DFT results

At the r²SCAN+rVV10 level, a metal-ferroelectric-metal stack of (001)-oriented P4mm BaTiO3 and Pt(001) electrodes at zero bias (17 cation planes thick, ending in BaO, fcc Pt strained to fit the film, abrupt single-domain model, with Sr in place of all the outermost cations at its top interface, polarized away from the top interface, at the interface that the polarization points away from) (remark: not checked against measurements) shows an interface distance d from the film's terminal cations to the electrode's first atomic layer of 2.65 Å, a buckling of the first electrode layer of 0.42 Å, an areal charge density σ of the nearer electrode half from Bader analysis of -0.12 e/nm², a mean O Bader charge (outermost O sites of the film) of -1.18 e and a maximum vertical offset Δz of the film's O from its outermost cations (positive toward the electrode) of 0.38 Å.